Simulation summary

Within rev-vdW-DF2, the reaction Ru(Me-amd)2(CO)2* → Ru(Me-amd)(CO)2* + Me-amd* on Al/Ru-terminated RuAl(110) (Me-amd: N,N'-dimethylacetamidinate) (remark: this method missed its lab check) is found to have an activation energy from the adsorbed reactant of 0.56 eV and an E_TS − E(gas-phase reactant) of -3.74 eV. the reaction AlH3(N(CH3)3)* → AlH3* + N(CH3)3* on Rh(111) precovered with 1.3 hfac per nm² (1.57 nm² cell, hfac: hexafluoroacetylacetonate) was studied in r2SCAN+rVV10//rev-vdW-DF2 (remark: the same calculation in rev-vdW-DF2 missed its lab check on clean surfaces' barriers; it may split as it lands; only an estimate, as no saddle converged; the slab's lower magnetic state isn't used), where its activation energy from the adsorbed reactant equals 2.93 eV. the loss of one O atom from adsorbed N2O to the Ru(0001) surface, leaving N2* and O*, at a chlorine precoverage of 5.9 atoms per nm² (1.02 nm² cell) was studied in optB88-vdW//rev-vdW-DF2 (remark: the same calculation in rev-vdW-DF2 missed its lab check on clean surfaces' barriers; the saddle is mainly another motion than the bond's breaking), where its activation energy from the adsorbed reactant equals 0.73 eV, its activation energy of the reverse reaction from the separately adsorbed products equals 3.75 eV, its E_TS − E(gas-phase reactant) equals -0.05 eV and its change in transition-state energy from the clean surface, with both energies relative to the gas equals 1.12 eV. Within RPBE//rev-vdW-DF2, the reaction [CH3][N]1[SiH]2[N]([CH3])[C]12[CH3]* → cyclo[C(CH3)(NCH3)N(CH3)SiH]* on Co(0001) (remark: the path may rise further; it probably has a faster way to split; only an estimate, as no saddle converged; further bonds break past the saddle) is found to have an activation energy from the adsorbed reactant of 1.89 eV and an E_TS − E(gas-phase reactant) of -0.39 eV. Within r2SCAN+rVV10//rev-vdW-DF2, SiHF2(a) → SiHF(a) + F(a) on Ti5Si3(0001)-Si/Ti (remark: the same calculation in rev-vdW-DF2 missed its lab check; run without spin, with rev-vdW-DF2's change with spin added; the program warned about an electronic state; the barrier may be too low, as DFT didn't follow the whole path) is found to have an activation energy from the adsorbed reactant of 0.51 eV. the reaction Co(iPr-amd)2* → Co(iPr-amd)* + iPr-amd* on Co/Si-terminated CoSi(100) precovered with 14.1 Si per nm² (1.56 nm² cell, iPr-amd: N,N'-diisopropylacetamidinate) was studied in optB88-vdW//rev-vdW-DF2 (remark: the same calculation in rev-vdW-DF2 missed its lab check on clean surfaces' barriers; the barrier may be far too high, as the path may not begin at the reactant's lowest pose; the path may rise further; only an estimate, as no saddle converged), where its activation energy from the adsorbed reactant equals 0.59 eV and its E_TS − E(gas-phase reactant) equals -1.98 eV. the Si3H8* → SiH3SiHSiH3* + H* step on Si-terminated t-WSi2(112) at a CH3 precoverage of 4.8 nm⁻² (1.24 nm² cell) was studied in optB88-vdW//rev-vdW-DF2 (remark: the same calculation in rev-vdW-DF2 missed its lab check on clean surfaces' barriers; the barrier may be too high, as the path starts above the reactants' lowest state; the surface itself rearranges; the layer rearranges into a higher form than its reference, and a lower one may exist), where its activation energy from the adsorbed reactant equals 1.31 eV, its E_TS − E(gas-phase reactant) equals 0.79 eV and its change in transition-state energy from the clean surface, with both energies relative to the gas equals 1.03 eV. the reaction Ni(Me-amd)2* → Ni(CH3NC(CH3)NCH2)(Me-amd)* + H* on Al/Ni-terminated NiAl(110) precovered with 1.8 CH3CH(CH2)CH3 per nm² (1.64 nm² cell, Me-amd: N,N'-dimethylacetamidinate) was studied in optB88-vdW//rev-vdW-DF2 (remark: the same calculation in rev-vdW-DF2 missed its lab check on clean surfaces' barriers), where its activation energy from the adsorbed reactant equals 1.19 eV, its E_TS − E(gas-phase reactant) equals -2.67 eV and its change in transition-state energy from the clean surface, with both energies relative to the gas equals -0.42 eV. the surface reaction NH3_ads → NH2_ads + H_ads on Ir(211) with 1.8 × 10¹⁴ cm⁻² of preadsorbed CH2CHCH2 (1.09 nm² cell) was studied in optB88-vdW//rev-vdW-DF2 (remark: the same calculation in rev-vdW-DF2 missed its lab check on clean surfaces' barriers), where its activation energy from the adsorbed reactant equals 0.95 eV, its activation energy of the reverse reaction from the separately adsorbed products equals 1.62 eV and its change in transition-state energy from the clean surface, with both energies relative to the gas equals 0.28 eV. the reaction SiH3Cl* → SiH3* + Cl* on Ni/Si-terminated NiSi(111) precovered with 1.9 acac per nm² (1.54 nm² cell, acac: acetylacetonate) was studied in rev-vdW-DF2 (remark: this method missed its lab check on clean surfaces' barriers; getting through the layer probably has a higher barrier), where its activation energy from the adsorbed reactant equals 0.16 eV, its activation energy of the reverse reaction from the separately adsorbed products equals 1.25 eV and its E_TS − E(gas-phase reactant) equals -0.30 eV. Within rev-vdW-DF2, the reaction MoH2Cp2* → MoHCp2* + H* on Mo(110) precovered with 4.6 NH per nm² (1.75 nm² cell) (remark: this method missed its lab check on clean surfaces' barriers; an adsorbate's ring lies on the surface, and has nearly left its metal) is found to have an activation energy from the adsorbed reactant of 0.13 eV. the dissociation of SiI2OH* into SiIOH* and I* on Si-terminated hexagonal MoSi2(10-11) was studied in rev-vdW-DF2 (remark: this method missed its lab check; the barrier may be too low, as DFT didn't follow the whole path), where its activation energy from the adsorbed reactant equals 0.13 eV. Within optB88-vdW//rev-vdW-DF2, the reaction AlCl3I* → AlCl3* + I* on Al/Cu-terminated θ-CuAl2(101) (remark: the same calculation in rev-vdW-DF2 missed its lab check) is found to have an activation energy from the adsorbed reactant of 0.00 eV. Si2H6(ads) → SiH3SiH2(ads) + H(ads) on NbSi2(10-12) (Si termination, F precoverage 16.3 nm⁻²) (1.53 nm² cell) was studied in RPBE//rev-vdW-DF2 (remark: the surface itself rearranges; it may split as it lands; the layer has a lower arrangement that the search missed; the layer rearranges into a higher form than its reference, and a lower one may exist; may include a further rebuilding of the surface; the reactant is unbound in this method, so this means little), where its activation energy from the adsorbed reactant equals 1.87 eV. Within optB88-vdW//rev-vdW-DF2, the reaction Ti(CH3CH(CH3)O)4* → Ti(CH3CH(CH3)O)3(CH3C(CH3)O)* + H* on Si-terminated C54-TiSi2(111) precovered with 8.8 Si per nm² (1.82 nm² cell) (remark: the same calculation in rev-vdW-DF2 missed its lab check on clean surfaces' barriers; the barrier may be too high, as the path starts above the reactants' lowest state; the search may have missed a lower arrangement of the layer) is found to have an activation energy from the adsorbed reactant of 1.73 eV and an E_TS − E(gas-phase reactant) of -0.23 eV. Within RPBE//rev-vdW-DF2, the CH3CH(C)NCHCNC(CH)CH2* fragmentation step giving CH3CH(C)NCHCNCCH2* + CH* on an Ni(111) slab is found to have an activation energy from the adsorbed reactant of 0.43 eV.